Calculated properties

Crystal, Space group, Method, V/N [A^3/atom]
Cu₄Au₇Ge, "P4/mmm, no. 123", r2SCAN meta-GGA, 15.4